Compound; System; Functional; Remark; Shortest Mo–Mo bond length [angstrom]; Longest Mo–Mo bond length [angstrom]; Bond length between surface Mo and adsorbate C [angstrom]
bare Mo(110); "surface Mo atom (bonded to 10 Mo, and to C of the adsorbate; 0.1 Å above the adsorbate-free surface's top heavy atom) beside intact adsorbed COS, coverage 0.89 per nm²"; r²SCAN+rVV10; "partly dissociated, with a bond stretched by over 18%; at best metastable, as a reacted form is lower"; 2.67; 3.15; 2.11